Simulation summary

PBE+D3(BJ) predicts that GaAlPAs (Pmc2$_1$) has a direction-averaged hole mass m$_h$ (harmonic mean) of 0.269 m₀.
r2SCAN+D3(BJ) gives 8H-SiC (P63mc) (-1.5% uniaxial strain along [0001]) a direction-averaged hole mass m$_h$ (harmonic mean) of 0.501 m₀, a strain energy of 4.224 meV atom⁻¹ and a σ$_{uniaxial}$ (tensile > 0) of -8.880 GPa. When unstrained SiC (6H, P63mc) is measured, the hole mass is 1 m_e.
r2SCAN predicts that TiAlPbLaO$_6$ (P4$_2$/mmc) has a direction-averaged hole mass m$_h$ (harmonic mean) of 0.895 m₀ and a relative energy E$_{rel}$ (reference: F$\bar{4}$3m ordering) of 13.21 meV atom⁻¹.
mBJ predicts that InScYN$_3$ (Cm) (shear strain of +4.5% between the [001] and [010] directions) has a direction-averaged hole mass m$_h$ (harmonic mean) of 0.566 m₀.
rev-vdW-DF2 predicts that HfSSe (C2/m) has a direction-averaged hole mass m$_h$ (harmonic mean) of 0.303 m₀.
LDA predicts that TiSiO$_4$ (P$\bar{4}$2$_1$m) has a direction-averaged hole mass m$_h$ (harmonic mean) of 1.867 m₀.
PBE gives GeSi$_3$O$_8$ (Pmmm) (under uniaxial strain of -1.5% in the [001] direction) a direction-averaged hole mass m$_h$ (harmonic mean) of 1.281 m₀, a strain energy of 2.849 meV atom⁻¹ and a σ$_{uniaxial}$ (tensile > 0) of -7.357 GPa.
PBE gives AlSc$_2$BN$_4$ (Pm) (at the lattice parameters of Ga$_2$AlBN$_4$) (remark: doubtful) a direction-averaged hole mass m$_h$ (harmonic mean) of 1.476 m₀.